Within DFT-r2SCAN, the barium aluminum indium oxide BaAl2In2O7 in P6_3/m (at 4.5 GPa) is found to have an average volume per atom of 13.6 Å3/atom.

C2ClNO in P-1 was studied in r2SCAN+D3(BJ), where its average volume per atom equals 16.8 Å3/atom.

CsKNaAs in P-3m1 was studied in r2SCAN0, where its computed minimum direct band gap equals 1.713 eV.

Within rVV10, C18H14O2Se2 in P-1 (-0.75% biaxial strain in the (010) plane) (remark: doubtful) is found to have a harmonic average of the effective mass of holes over crystal directions of 1.319 m₀.

the titanium zirconium carbide TiZr2C2 in Immm (+3% biaxial strain in the (001) plane, other dimensions held) was studied in DFT-r2SCAN, where its mean distance to the closest neighbouring atom equals 2.257 Å, its smallest first-neighbour distance of titanium equals 2.255 Å and its maximum distance from Ti to its first-shell neighbors equals 2.255 Å.

Within SCAN+rVV10, MoTi3S4Se4 in P3m1 (remark: doubtful: it includes the strain energy of another functional's geometry) is found to have a ΔEf of -1.17 eV per atom.

Within rVV10, C4H6N2Te2Ge in Pmmn (at 1 GPa) is found to have an average volume per atom of 14.7 Å3/atom.

CdPbTe2 in P4/mmm was studied in SG4, where its average volume per atom equals 29.9 Å3/atom.